crystal	case	theory	remark	result
clean Ru(0001)	reaction HfCp(NMe2)3 → Hf(C5H5)(NMe2)2* + NMe2* (HfCp(NMe2)3 = (cyclopentadienyl)tris(dimethylamido)hafnium) at a full inhibitor layer of methanethiol (bound by MeSH → CH3S* + ½ H2; 6.3 per nm²), cell footprint 1.57 nm², gas pressure set to 10 Pa	transition-state theory on rev-vdW-DF2//r²SCAN+rVV10	not checked against measurements; from a constrained structure, not a true saddle; with estimated vibrations	log10(k/s⁻¹) from the adsorbed state at 250 °C -29.2
disordered RuO2 layer on Ru(0001), with 3.8 OH per nm² (a model of ruthenium's native oxide)	reaction O-H* + Ru(EtCp)2 → O-Ru(EtCp)* + EtCpH (Ru(EtCp)2 = bis(ethylcyclopentadienyl)ruthenium) at a full inhibitor layer of (dimethylamino)trimethylsilane (bound by SiMe3(NMe2) + H* → SiC3H9* + C2H7N; 2.5 per nm²), less one molecule per cell,, 1.57 nm² cell, gas at 10 Pa	transition-state theory on rev-vdW-DF2//r²SCAN+rVV10	not checked against measurements; an unconfirmed saddle; its electronic state is in doubt; one patch of a glass that a learned potential made; with estimated vibrations	log10(k/s⁻¹) from the adsorbed state at 250 °C -10.7
amorphous Si2N2O with 1.7 NH2, 3.4 OH and 3.4 NH per nm²	reaction O-H* + Ru(EtCp)2 → O-Ru(EtCp)* + EtCpH (Ru(EtCp)2 = bis(ethylcyclopentadienyl)ruthenium), 1.18 nm² cell, gas at 10 Pa	transition-state theory on ωB97M-V//r²SCAN+rVV10	r2SCAN+rVV10 missed its lab check on sticking probabilities; its edge-sharing tetrahedra may be unusually reactive; one patch of a glass that a learned potential made; the slab has a lower form	log10(k/s⁻¹) from the adsorbed state at 250 °C -11.1
clean Mo(110)	reaction [C4H9S]* + SiH2(NEt2)2 → NEt2* + [C4H9S]SiH2(NEt2) (SiH2(NEt2)2 = bis(diethylamino)silane) at a full inhibitor layer of butanethiol (bound by BuSH → C4H9S* + ½ H2; 5.9 per nm²), less one molecule per cell,, cell footprint 1.54 nm², gas pressure set to 10 Pa	transition-state theory on optB88-vdW//r²SCAN+rVV10	not checked against measurements; from a constrained structure, not a true saddle; with estimated vibrations	log10(k/s⁻¹) from the adsorbed state at 250 °C -36.8
pristine (100) surface of TiN	reaction [CH3O]* + Ru(EtCp)2 → EtCp* + [CH3O]Ru(EtCp) (Ru(EtCp)2 = bis(ethylcyclopentadienyl)ruthenium) at a full inhibitor layer of trimethoxy(propyl)silane (bound by Si(nPr)(OMe)3 → SiC5H13O2* + CH3O*; 1.7 per nm²), less one molecule per cell,, cell footprint 1.78 nm², gas pressure set to 10 Pa	transition-state theory on optB88-vdW//r²SCAN+rVV10	not checked against measurements; an unconfirmed saddle; its electronic state is in doubt; with estimated vibrations	log10(k/s⁻¹) from the adsorbed state at 250 °C -7.6
a-SiO2 (4.1 OH/nm²)	reaction O-H* + HfI4 → O-HfI3* + HI at a full inhibitor layer of butylphosphonic acid (bound by BuPO3H2 + OH* → PC4H10O3* + H2O; 3.4 per nm²), cell footprint 1.45 nm², gas pressure set to 10 Pa	transition-state theory on HSE06-D3(BJ)//r²SCAN+rVV10	not checked against measurements; an unconfirmed saddle; one patch of a glass that a learned potential made; the slab has a lower form; with estimated vibrations	log10(k/s⁻¹) from the adsorbed state at 250 °C -13.3
OH-terminated a-HfO2 (6.7 groups/nm²) following O–H* + Ru(C5H4C2H5)2(g) → O–Ru(C5H4C2H5)* + C5H5C2H5(g)	reaction Ru(EtCp)* + H2 → RuH(EtCp)* + H* (with that H on an atom that held the fragment), cell footprint 1.19 nm², gas pressure set to 10 Pa	transition-state theory on rev-vdW-DF2//r²SCAN+rVV10	not checked against measurements; one patch of a glass that a learned potential made; the adsorbed molecule has a nearly broken bond; the reference surface relaxed to a lower form; with estimated vibrations	log10(k/s⁻¹) from the adsorbed state at 250 °C 6.3
NH2/NH-terminated amorphous Si3N4 (4.3 NH2/nm², 4.3 NH/nm²)	reaction [C4H7O2]* + MoCl5 → Cl* + [C4H7O2]MoCl4 at a full inhibitor layer of butanoic acid (bound by nPrCOOH + NH2* → C4H7O2* + NH3; 4.3 per nm²), cell footprint 1.16 nm², gas pressure set to 10 Pa	transition-state theory on rev-vdW-DF2//r²SCAN+rVV10	not checked against measurements; a structure isn't fully relaxed; from a constrained structure, not a true saddle; its edge-sharing tetrahedra may be unusually reactive; its electronic state is in doubt; one patch of a glass that a learned potential made; other bonds change too; the slab has a lower form; with estimated vibrations	log10(k/s⁻¹) from the adsorbed state at 400 °C -20.9
a-TiO2 (4.1 OH/nm²)	reaction O-[C6H11]* + MoCl5 → O-MoCl4* + [C6H11]Cl at a full inhibitor layer of 3-hexyne (bound by hexyne + H* → C6H11*; 2.7 per nm²), less one molecule per cell,, cell footprint 1.46 nm², gas pressure set to 10 Pa	transition-state theory on HSE06-D3(BJ)//r²SCAN+rVV10	not checked against measurements; an unconfirmed saddle; one patch of a glass that a learned potential made; with estimated vibrations	log10(k/s⁻¹) from the adsorbed state at 400 °C -0.2
silicon (100) surface, 2×1 dimer reconstruction, with one hydrogen atom on each dimer atom	reaction MoCp2H2 → MoH(C5H5)2* + H* (opening one of the surface's Si-Si bonds; MoCp2H2 = bis(cyclopentadienyl)dihydridomolybdenum), cell footprint 1.18 nm², gas pressure set to 10 Pa	transition-state theory on HSE06-D3(BJ)//r²SCAN+rVV10	r2SCAN+rVV10 missed its lab check on sticking probabilities	log10(k/s⁻¹) from the adsorbed state at 250 °C -1.0
hydroxylated ZrO2(-111) in the monoclinic phase, with 4.5 bridging OH/nm²	reaction Ru(tmm)(CO)3 → Ru(tmm)(CO)2* + CO (Ru(tmm)(CO)3 = tricarbonyl(trimethylenemethane)ruthenium) at a full inhibitor layer of trimethoxy(propyl)silane (bound by Si(nPr)(OMe)3 + H* → SiC5H13O2* + CH4O; 2.3 per nm²), cell footprint 1.33 nm², gas pressure set to 10 Pa	transition-state theory on optB88-vdW//r²SCAN+rVV10	not checked against measurements; from a constrained structure, not a true saddle; with estimated vibrations	log10(k/s⁻¹) from the adsorbed state at 250 °C -39.8
(2×1)-reconstructed Si0.5Ge0.5(100) with each dimer atom capped by one H	reaction Ge-H* + SiH2Cl2 → Ge-SiH2Cl* + HCl, cell footprint 1.22 nm², gas pressure set to 10 Pa	transition-state theory on rev-vdW-DF2//r²SCAN+rVV10	this method missed its lab check on sticking probabilities; one random arrangement of the alloy; with estimated vibrations	log10(k/s⁻¹) from the adsorbed state at 250 °C -2.3
model native oxide of Cu: Cu2O(100), bridging OH coverage 5.6 per nm²	reaction Hf(NMe2)4 → Hf(NMe2)3* + NMe2* (Hf(NMe2)4 = tetrakis(dimethylamido)hafnium) at a full inhibitor layer of acetylacetone (enol) (bound by Hacac + OH* → C5H7O2* + H2O; 2.8 per nm²), cell footprint 1.43 nm², gas pressure set to 10 Pa	transition-state theory on HSE06-D3(BJ)//r²SCAN+rVV10	not checked against measurements; a higher saddle may lie on the way; an unconfirmed saddle; with estimated vibrations	log10(k/s⁻¹) from the adsorbed state at 250 °C -25.1
a-Ta2O5 (4.7 OH/nm²)	reaction Ru(tmm)(CO)3 → Ru(tmm)(CO)2* + CO (Ru(tmm)(CO)3 = tricarbonyl(trimethylenemethane)ruthenium) at a full inhibitor layer of bis(dimethylamino)dimethylsilane (bound by SiMe2(NMe2)2 + H* → SiC4H12N* + C2H7N; 3.1 per nm²), less one molecule per cell,, cell footprint 1.27 nm², gas pressure set to 10 Pa	transition-state theory on rev-vdW-DF2//r²SCAN+rVV10	not checked against measurements; one patch of a glass that a learned potential made; other bonds change too; the slab has a lower form; with estimated vibrations	log10(k/s⁻¹) from the adsorbed state at 250 °C -4.9
amorphous Al2O3 with 7.2 OH per nm²	reaction Mo(CO)6 → Mo(CO)5* + CO at a full inhibitor layer of butanoic acid (bound by nPrCOOH + OH* → C4H7O2* + H2O; 4.5 per nm²), 1.11 nm² cell, gas at 10 Pa	transition-state theory on ωB97M-V//r²SCAN+rVV10	not checked against measurements; a surface atom is drawn up, over an unknown barrier; from a constrained structure, not a true saddle; one patch of a glass that a learned potential made; the slab has a lower form; with estimated vibrations	log10(k/s⁻¹) from the adsorbed state at 250 °C -35.9
clean Cu(111)	reaction MoCl5 → MoCl5* (between the inhibitors) at a full inhibitor layer of butanethiol (bound by BuSH → C4H9S* + ½ H2; 6.1 per nm²), less one molecule per cell,, cell footprint 1.48 nm², gas pressure set to 10 Pa	transition-state theory on optB88-vdW//r²SCAN+rVV10	not checked against measurements; each molecule is taken to wait as the bound ion; from a constrained structure, not a true saddle; the adsorbed precursor is ionized, so this holds only at about one per cell; the top may be a constrained point on the way into the layer; with estimated vibrations	log10(k/s⁻¹) from the adsorbed state at 400 °C 7.9